Calculated properties

bare GaN(10-10), Cl atom (bonded to Cl, and to Ga of the surface) of intact adsorbed Cl2, coverage 1.01 per nm²
functional: HSE06 ΔSCF on r2SCAN+rVV10 geometries
remark: not checked against measurements; at best metastable, as a reacted form is lower; less sure, as electrons probably drifted into a level that the hole pulls down
core-level Cl 2p3/2 binding-energy shift (relative to Cl bonded to Cl in gaseous Cl2): -2.98 eV

Hf(NH3)Br on the Hf/N-terminated (100) surface of HfN
functional: r2SCAN+rVV10//rev-vdW-DF2
remark: the same calculation in rev-vdW-DF2 missed its lab check
formation energy (against Hf(s), HBr(g), NH3(g) and H2(g)): -2.43 eV

Rh(100) with adsorbed CHCCCH
functional: rev-vdW-DF2
zero-point energy change on adsorption: 0.03 eV
net Bader charge on the adsorbate: -0.54 e
work function change on adsorption (one adsorbate per 1.16 nm²): -0.40 eV
highest harmonic wavenumber of the adsorbate: 3000 cm-1

Pca2_1 HfO2 (010) slab in vacuum (6 cation layers), polar axis c, 2×1 cell, bare, doped with 2 N for O and 1 O vacancy per 53 Å² cell, dopants in the second cation layer at the face with the higher vacuum level before doping
functional: one-shot HSE06 on r2SCAN+rVV10 orbitals and geometries
remark: not checked against measurements
solution energy (taking up NH3 and giving off H2O): 2.462 eV per N

an extra Bi atom in amorphous Ni55W45, relaxed from the largest voids, mean over sites
functional: RPBE on r2SCAN geometries
remark: not checked against measurements; a learned potential made the glass; other atoms move most in some hops
solution energy at the easiest hop's saddle (against bulk Bi): 3.99 eV

bare β-Si3N4 (0001) surface, surface Si atom (bonded to 3 N, and to F of the adsorbate; 0.3 Å below the adsorbate-free surface's top heavy atom; one of 3 alike) beside the adsorbed product of the step WF5* → WF4* + F* (earlier: WF6 dissociates at its bond to F), coverage 0.67 per nm²
functional: r2SCAN+rVV10
remark: the surface is metastable, as it has a lower form; the product may have lower forms
shortest bond length Si-N: 1.72 Å
longest bond length Si-N: 1.77 Å
bond length Si-F (to the adsorbate): 1.58 Å

bare Ru(0001) substrate, ordered monolayer of the phosphonic acid C12H27O3P (R-PO(OH)2 → RPO3H* + ½ H2, R = dodecyl), 4.54 molecules per nm², 2 per cell
functional: optB88-vdW on rev-vdW-DF2 geometries
remark: not checked against measurements
reaction energy per molecule (from the uncoated surface and the gas, negative if favourable): -3.50 eV

rutile SnO2 (P42/mnm), Au on Sn's site, in its lowest form at each charge
functional: HSE06
remark: the spin is unsure; the supercell may bias an open shell's anisotropy; not checked against measurements
change in formation energy at a hydrostatic volume change of -1.5% (charge -1, Fermi level at the valence band top): 104 meV
change in formation energy at a hydrostatic volume change of +1.5% (charge -1, Fermi level at the valence band top): -102 meV
change in formation energy at -2% biaxial strain in the (001) plane (charge -1, Fermi level at the valence band top): 147 meV
change in formation energy at +2% biaxial strain in the (001) plane (charge -1, Fermi level at the valence band top): -129 meV
change in formation energy at -1% strain under uniaxial stress along [100] (charge -1, Fermi level at the valence band top): 15 meV
change in formation energy at +1% strain under uniaxial stress along [100] (charge -1, Fermi level at the valence band top): -14 meV

B-substituted InP (F-43m, In-site dopant fraction 6.25%, dopant concentration 1.2×10²¹ cm⁻³), periodic array of neutral dopants, at the undoped r2SCAN+rVV10 lattice, no spin-orbit coupling
functional: LAK on r2SCAN geometries
remark: not checked against measurements
dopant scattering potential for electrons (rms matrix element times cell volume, between states 1.07 Å⁻¹ apart and 0.81 eV from the band edge): 63 eV Å³

wurtzite AlN (P63mc), Ge on Al's site next to a vacancy of N, net spin 1 μB at charge -1 and 0 μB at charge -2, in a metastable form at charge -1
functional: HISS
remark: one charge is never the lowest (negative U); such barriers missed their lab check, and real ones can be far lower
classical capture barrier from the configuration-coordinate curves (electron capture at charge -1): 0.24 eV
Marcus capture barrier (electron capture at charge -1): 0.20 eV

a Si dangling bond (backed by three O) near the interface of SiO2 on Si0.75Ge0.25(001) strained to Si, 3.6 Å into the amorphous SiO2 from interface 2, total charge 0, reaction: Si-H + NH3 → Si-NH2 + H2
functional: HISS
remark: one path at one site in one model; an end point may not be fully relaxed; the reactants have a lower arrangement; the products have a lower arrangement; not checked against measurements
reaction energy (final less initial state): -0.26 eV

freestanding Hf0.5Zr0.5O2 membrane with (011) faces and 8 cation layers, derived from the monoclinic P21/c polymorph, Hf and Zr in alternate planes, with 3 HF taken up on each face per 38 Å² cell
functional: r2SCAN+rVV10
remark: not checked against measurements; sensitive to the arrangement of H; the k-mesh can miss a band edge
electron affinity (from the bulk band edge, face with the higher vacuum level): 3.60 eV
electron affinity (from the bulk band edge, face with the lower vacuum level): 3.54 eV

cubic CoSi (P213, no. 198), N_{i} center, under 1 bar each of NH3 and H2, if no compound forms
functional: r2SCAN+rVV10 on rescaled r2SCAN geometries
remark: not checked against measurements
log10 of the solubility in N atoms per host atom (100 °C): -46.3
log10 of the solubility in N atoms per host atom (400 °C): -25.1
log10 of the solubility in N atoms per host atom (800 °C): -15.1

reactant adduct in the vapor-phase ligand-exchange step HfH(CH3O)3 + BH3 → HfH2(CH3O)2 + BH2OCH3, singlet
functional: ωB97M-V//ωB97X-D3(BJ)
remark: not checked against measurements
enthalpy at 298 K relative to the separated reactants: -199.4 kJ/mol

isolated Sc atom on defective free-standing ML 1T-HfSe2 (one V_Se, upper Se sublayer), where it lands from above
functional: r2SCAN+rVV10
remark: the spin state depends on the k-mesh
Hirshfeld moment of Sc: 0.56 μB
net spin moment: 1 μB

dissociation step *SiH2(CH3)2 → *SiH2CH3 + *CH3 on the (111) facet of Pt
functional: harmonic transition-state theory on r2SCAN+rVV10//rev-vdW-DF2
remark: the same calculation in rev-vdW-DF2 missed its lab check on barriers; the path may rise further; it probably has a faster way to split; only an estimate, as no saddle converged; a reactant or product has no intact minimum; further bonds break past the saddle
log10 of the backward rate constant in s⁻¹ (300 °C, per site at unit coverages): 0.7

alpha-cristobalite SiO2 (101) surface carrying 4.9 × 10¹⁴ single silanols/cm², band of the O-H stretch of OH bonded to Hf (the highest in wavenumber of 3 such; one mode per cell) at the reacting site before the step Hf-O-H* + InMe3 → Hf-O-InMe2* + CH4 (earlier: HfCl4 binds at O-H and loses Cl as HCl, then H2O replaces the grafted group's Cl with OH, releasing HCl (three times)), 1.6 nm² cell
functional: PBEsol
remark: not checked against measurements; rough, from few k-points
infrared intensity (per cell, summed over both in-plane directions): 78 km/mol

Co(EtCp)2 adsorbed on Si-terminated CoSi2(111) precovered with 8.1 H per nm², 1.49 nm² cell
functional: optB88-vdW//rev-vdW-DF2
remark: the same calculation in rev-vdW-DF2 missed its lab check on clean surfaces; includes a transfer of charge that depends on the cell, and is probably overstated; the layer has a lower arrangement that the search missed; it binds differently on the clean surface
change in adsorption energy from the clean surface (positive if weaker): 0.34 eV

c-BN, Au_{i} center, in the lowest form on its migration path
functional: HSE06
remark: not checked against measurements
relaxation volume (charge -1, Fermi level at the valence band top): 26.5 Å³
relaxation volume (charge -1, Fermi level at the conduction band bottom): 25.9 Å³

zinc-blende GaAs (F-43m), Si on As's site next to Si on As's site, in its lowest form at each charge
functional: HSE06
remark: the pair may not be bound
lowest principal value of the elastic dipole (positive if it expands the crystal) (charge -2, Fermi level at the valence band top): -0.3 eV
middle principal value of the elastic dipole (positive if it expands the crystal) (charge -2, Fermi level at the valence band top): -0.1 eV
highest principal value of the elastic dipole (positive if it expands the crystal) (charge -2, Fermi level at the valence band top): -0.1 eV

Si-I, Au_{Si}–In_{Si}, charge 0, spin 1, about C3v symmetry, nucleus: Si with 3 Si at 2.33 to 2.35 Å and 1 In at 2.54 Å, 4.26 Å from the atom with the most spin, mean of 3 alike
functional: DD-PBE0 on HSE06 geometries
remark: the ground state is unsure; the isotropic part lacks core polarization
isotropic ²⁹Si hyperfine coupling a: -5.46 MHz
axial ²⁹Si hyperfine coupling b (A∥ = a + 2b): -2.93 MHz

amorphous InGaZnO4 with 6.9 OH per nm², band of the Mo-O stretch of O bonded to Ga and Mo (mixed with the Ga-O stretch of O bonded to Ga and Mo; bend of OH bonded to two Zn; one mode per cell) at the reacting site before the step O-H* + O-MoO2Cl* → (O)2MoO2* + HCl (earlier: MoO2Cl2 binds at O-H and loses Cl as HCl), 1.2 nm² cell
functional: r2SCAN+rVV10
remark: not checked against measurements; one small patch, and a learned potential made the glass
infrared intensity (per cell, field normal to the surface): 8.3 km/mol

Mo (Im-3m, no. 229), ordered alloy with Mg substituting for 1 of 16 Mo atoms, neutral Mo15Mg cell of symmetry Pm-3m
functional: PBEsol
mean lattice constant a (of the host's cell): 3.134 Å

bare β-Ga2O3 (010) surface, Cl atom (in Cl3Zr; bonded to Zr, and to Ga of the surface; one of 2 alike) of reacted ZrCl4 (split into Cl3Zr (on Ga and O) and Cl (on Ga)), coverage 0.73 per nm²
functional: PBEsol ΔSCF on r2SCAN+rVV10 geometries
remark: not checked against measurements; the surface is metastable, as it has a lower form; other products may be lower
core-level Cl 2p3/2 binding-energy shift (relative to Cl bonded to Zr in gaseous ZrCl4): -1.34 eV

gaseous Cr(C15H39N4Si3) (C15H39N4Si3 has SMILES C[Si](C)(C)[N-]CCN(CC[N-][Si](C)(C)C)CC[N-][Si](C)(C)C), from the crystal with space group P21/c, 4 formula units per primitive cell
functional: r2SCAN on an unrelaxed geometry taken from a crystal
energy of the S = 1/2 state relative to the S = 3/2 state: 56 kJ/mol
energy of the S = 5/2 state relative to the S = 3/2 state: 271 kJ/mol

orthorhombic Si2N2O (Cmc21, no. 36), As diffusing interstitially, path: the lowest for long-range travel along one line, charge +1
functional: HSE06
remark: a change of spin could lower the barrier; a rival form or path lies close; not checked against measurements
lowest principal value of the saddle's elastic dipole less the ground state's orientation average (positive if it expands the crystal): -4.0 eV
middle principal value of the saddle's elastic dipole less the ground state's orientation average (positive if it expands the crystal): 0.4 eV
highest principal value of the saddle's elastic dipole less the ground state's orientation average (positive if it expands the crystal): 3.9 eV

cubic MgO (Fm-3m, no. 225), Al_{Mg}–B_{Mg}, charge +1, spin 1/2, about Cs symmetry, nucleus: B with 3 O at 1.53 Å and 3 Mg at 2.53 Å, part of the defect and with the most spin
functional: PBEsol on HSE06 geometries
isotropic ¹¹B hyperfine coupling a: 555 MHz
axial ¹¹B hyperfine coupling b (A∥ = a + 2b): 30.3 MHz
quadrupole coupling eQVzz/h of ¹¹B: -0.73 MHz
net spin on the atom (in its Voronoi cell): 0.543 electrons

reaction RhCl(CO)2* → RhCl(CO)* + CO* on Al/Rh-terminated RhAl(110) precovered with 11.9 H per nm², 1.01 nm² cell
functional: optB88-vdW//rev-vdW-DF2
remark: the same calculation in rev-vdW-DF2 missed its lab check on clean surfaces' barriers; the saddle has no imaginary mode on a rigid slab
activation barrier from the adsorbed reactant: 0.92 eV
energy of the transition state relative to the gas-phase reactant: -2.09 eV
energy of the transition state less that on the clean surface, both relative to the gas: 1.02 eV

tetragonal WSi2 (I4/mmm, no. 139), Pd diffusing interstitially
functional: r2SCAN
Bader charge of Pd (in the lowest state): -2.50 e
magnetic moment of Pd (in the lowest state): 0 μB
relaxation volume (in the lowest state): 25.1 Å³
shortest Pd-Si distance (in the lowest state): 2.16 Å
shortest Pd-W distance (in the lowest state): 2.66 Å

4H-SiC (P63mc, no. 186), As_{Si}–Cl_{C}, on the hexagonal site of C and the hexagonal site of Si, net spin 1 μB at charge +1 and 0 μB at charge 0
functional: HSE06
remark: depends on the cell's size
mass-weighted displacement ΔQ between the charge states (+1/0): 0.99 amu^½ Å
largest displacement of an atom between the charge states (+1/0): 0.14 Å

splitting of surface-bound SiHCl into surface-bound SiCl and one hydrogen adatom on the molybdenum/silicon-terminated (110) face of tetragonal MoSi2
functional: harmonic transition-state theory on RPBE//rev-vdW-DF2
remark: no saddle was found on the path
log10 of the forward rate constant in s⁻¹ (200 °C): 13.0
log10 of the forward rate constant in s⁻¹ (300 °C): 13.1
log10 of the forward rate constant in s⁻¹ (400 °C): 13.1
log10 of the backward rate constant in s⁻¹ (300 °C, per site at unit coverages): 12.6

fcc Ni, diffusion of the Si_{Ni}-V_{Ni} complex, path: the lowest for long-range travel
functional: RPBE
migration barrier: 0.90 eV